DFT results

Crystal; Symmetry; System; Functional; Remark; Result
CaCr1.5Al0.5O4; Pnma; random alloy; r2SCAN+U; -; "mixing enthalpy 2.2 meV per atom; enthalpic interaction parameter 0.040 eV per shared site; density 4.62 g/cm³; V/V_Vegard − 1 0.1 %"
Y0.35In0.65TaO4; P2/c; random alloy; r2SCAN meta-GGA; -; "mixing enthalpy 12.9 meV per atom; enthalpic interaction parameter 0.340 eV per shared site; density 7.87 g/cm³; V/V_Vegard − 1 1.3 %"
Pb0.622Mg0.378Se; Fm-3m, No. 225; substitutionally disordered alloy; r2SCAN+rVV10; -; "mixing enthalpy 55.1 meV per atom; enthalpic interaction parameter 0.469 eV per shared site; density 6.96 g/cm³; V/V_Vegard − 1 1.9 %"
Ag0.233Cu0.767GaO2; R-3m; random alloy; r2SCAN meta-GGA; -; "mixing enthalpy 10.3 meV per atom; enthalpic interaction parameter 0.230 eV per shared site; density 6.55 g/cm³; V/V_Vegard − 1 0.0 %"
Zr0.486Po0.514O2; Fm-3m, No. 225; substitutionally disordered alloy; r2SCAN meta-GGA; The cell didn't keep the structure that is given, since its atoms moved up to 0.9 Å from their sites, so its values are those of a distorted form; "mixing enthalpy -1.8 meV per atom; enthalpic interaction parameter -0.021 eV per shared site; density 7.86 g/cm³; V/V_Vegard − 1 5.7 %"
NiMn0.5Cu0.5F6; R-3; random alloy; r2SCAN+U; -; "mixing enthalpy 13.3 meV per atom; enthalpic interaction parameter 0.425 eV per shared site; total spin moment per atom 0.37 Bohr magnetons per atom; density 4.24 g/cm³; V/V_Vegard − 1 0.1 %"
Ge0.633Ru0.367Te; R3m; random alloy; r2SCAN+rVV10; The cell didn't keep the structure that is given, since its atoms moved up to 1.5 Å from their sites, so its values are those of a distorted form; "mixing enthalpy -14.9 meV per atom; enthalpic interaction parameter -0.129 eV per shared site; total spin moment per atom 0.00 Bohr magnetons per atom; density 7.24 g/cm³; V/V_Vegard − 1 -0.9 %"
LaTe0.5Bi0.5; Fm-3m; random alloy; r2SCAN+rVV10; -; "mixing enthalpy -18.9 meV per atom; enthalpic interaction parameter -0.151 eV per shared site; density 7.28 g/cm³; V/V_Vegard − 1 0.0 %"
Pb0.875Ni0.125S; Fm-3m; random alloy; r2SCAN+rVV10; -; "mixing enthalpy 68.5 meV per atom; enthalpic interaction parameter 1.252 eV per shared site; total spin moment per atom 0.00 Bohr magnetons per atom; density 7.21 g/cm³; V/V_Vegard − 1 4.2 %"
Mn3Ag0.25Cu0.75N; Pm-3m; random alloy; r2SCAN meta-GGA; -; "mixing enthalpy 1.5 meV per atom; enthalpic interaction parameter 0.039 eV per shared site; total spin moment per atom 2.15 Bohr magnetons per atom; density 6.79 g/cm³; V/V_Vegard − 1 0.0 %"
Ge2.222Si0.778N4; P6_3/m, No. 176; substitutionally disordered alloy; r2SCAN meta-GGA; -; "mixing enthalpy 5.3 meV per atom; enthalpic interaction parameter 0.064 eV per shared site; density 4.81 g/cm³; V/V_Vegard − 1 -0.1 %"
ZnInAlTe4; I-4; random alloy; r2SCAN+rVV10; -; "mixing enthalpy 2.5 meV per atom; enthalpic interaction parameter 0.034 eV per shared site; density 5.34 g/cm³; V/V_Vegard − 1 0.0 %"
As2S2.625O0.375; P2_1/c, No. 14; substitutionally disordered alloy; r2SCAN+rVV10; -; "mixing enthalpy 40.4 meV per atom; enthalpic interaction parameter 0.616 eV per shared site; density 3.22 g/cm³; V/V_Vegard − 1 9.5 %"
Pt0.857Mo0.143S2; P-3m1; random alloy; r2SCAN+rVV10; -; "mixing enthalpy 31.8 meV per atom; enthalpic interaction parameter 0.779 eV per shared site; total spin moment per atom 0.06 Bohr magnetons per atom; density 7.13 g/cm³; V/V_Vegard − 1 2.2 %"
Ti0.75Sc0.25Rh3; Pm-3m, No. 221; substitutionally disordered alloy; r2SCAN meta-GGA; -; "mixing enthalpy 3.8 meV per atom; enthalpic interaction parameter 0.081 eV per shared site; density 10.44 g/cm³; V/V_Vegard − 1 0.0 %"
Pt0.857Po0.143S2; P-3m1, No. 164; substitutionally disordered alloy; r2SCAN+rVV10; -; "mixing enthalpy 38.5 meV per atom; enthalpic interaction parameter 0.944 eV per shared site; density 7.22 g/cm³; V/V_Vegard − 1 1.9 %"
V1.5Mo1.5B2; P4/mbm, No. 127; substitutionally disordered alloy; r2SCAN meta-GGA; -; "mixing enthalpy -32.2 meV per atom; enthalpic interaction parameter -0.215 eV per shared site; density 7.58 g/cm³; V/V_Vegard − 1 0.5 %"
La2Sb0.5Bi0.5; I4/mmm, No. 139; substitutionally disordered alloy; r2SCAN+rVV10; -; "mixing enthalpy -0.2 meV per atom; enthalpic interaction parameter -0.002 eV per shared site; total spin moment per atom 0.23 Bohr magnetons per atom; density 7.38 g/cm³; V/V_Vegard − 1 0.2 %"
Ta3B1.5Ga0.5; P4/mbm, No. 127; substitutionally disordered alloy; r2SCAN meta-GGA; -; "mixing enthalpy 79.6 meV per atom; enthalpic interaction parameter 1.062 eV per shared site; density 14.56 g/cm³; V/V_Vegard − 1 0.6 %"
(Y0.375In0.625)2O3; Ia-3, No. 206; substitutionally disordered alloy; r2SCAN meta-GGA; -; "mixing enthalpy 32.0 meV per atom; enthalpic interaction parameter 0.341 eV per shared site; density 6.21 g/cm³; V/V_Vegard − 1 0.3 %"
Ir0.25Ni0.75Ge; Pnma; random alloy; r2SCAN meta-GGA; -; "mixing enthalpy -14.5 meV per atom; enthalpic interaction parameter -0.155 eV per shared site; density 9.82 g/cm³; V/V_Vegard − 1 0.5 %"
Mg0.625Mn0.375Te; P6_3mc, No. 186; substitutionally disordered alloy; r2SCAN+rVV10; -; "mixing enthalpy 6.1 meV per atom; enthalpic interaction parameter 0.052 eV per shared site; density 4.17 g/cm³; V/V_Vegard − 1 0.3 %"
CdZnS (Cd content 25%); P6_3mc, No. 186; substitutionally disordered alloy; r2SCAN+rVV10; -; "mixing enthalpy 12.9 meV per atom; enthalpic interaction parameter 0.138 eV per shared site; density 4.39 g/cm³; V/V_Vegard − 1 -0.2 %"
(Ta0.238Nb0.762)2C; P-3m1, No. 164; substitutionally disordered alloy; r2SCAN meta-GGA; -; "mixing enthalpy -0.8 meV per atom; enthalpic interaction parameter -0.007 eV per shared site; density 9.45 g/cm³; V/V_Vegard − 1 0.0 %"
Nb0.5W0.5S2; R3m; random alloy; r2SCAN+rVV10; -; "mixing enthalpy 7.8 meV per atom; enthalpic interaction parameter 0.094 eV per shared site; total spin moment per atom 0.00 Bohr magnetons per atom; density 5.99 g/cm³; V/V_Vegard − 1 -1.1 %"
(Al0.75As0.25)2O3; R-3c, No. 167; substitutionally disordered alloy; r2SCAN meta-GGA; The cell didn't keep the structure that is given, since its atoms moved up to 2.2 Å from their sites, so its values are those of a distorted form; "mixing enthalpy 172.3 meV per atom; enthalpic interaction parameter 2.297 eV per shared site; density 3.95 g/cm³; V/V_Vegard − 1 -1.5 %"
(Gd0.75La0.25)2CuO4; I4/mmm, No. 139; substitutionally disordered alloy; r2SCAN meta-GGA; -; "mixing enthalpy 4.6 meV per atom; enthalpic interaction parameter 0.086 eV per shared site; total spin moment per atom 0.00 Bohr magnetons per atom; density 7.75 g/cm³; V/V_Vegard − 1 0.8 %"
GdLaSn2O7; Fd-3m, No. 227; substitutionally disordered alloy; r2SCAN meta-GGA; -; "mixing enthalpy 1.4 meV per atom; enthalpic interaction parameter 0.030 eV per shared site; total spin moment per atom 0.00 Bohr magnetons per atom; density 7.20 g/cm³; V/V_Vegard − 1 0.0 %"
VNbB3; Cmcm; random alloy; r2SCAN meta-GGA; -; "mixing enthalpy 45.9 meV per atom; enthalpic interaction parameter 0.459 eV per shared site; density 6.34 g/cm³; V/V_Vegard − 1 1.2 %"
RuSiGe (Ge content 50%); P2_13, No. 198; substitutionally disordered alloy; r2SCAN meta-GGA; -; "mixing enthalpy 12.4 meV per atom; enthalpic interaction parameter 0.099 eV per shared site; density 9.20 g/cm³; V/V_Vegard − 1 0.1 %"
Cu2ZnSiSe2.5S1.5; Pmn2_1, No. 31; substitutionally disordered alloy; r2SCAN meta-GGA; -; "mixing enthalpy 8.4 meV per atom; enthalpic interaction parameter 0.072 eV per shared site; density 4.87 g/cm³; V/V_Vegard − 1 0.0 %"
(Ta0.9375Ru0.0625)2O5; C2/c, No. 15; substitutionally disordered alloy; r2SCAN meta-GGA; -; "mixing enthalpy 9.8 meV per atom; enthalpic interaction parameter 0.585 eV per shared site; total spin moment per atom 0.05 Bohr magnetons per atom; density 8.60 g/cm³; V/V_Vegard − 1 0.2 %"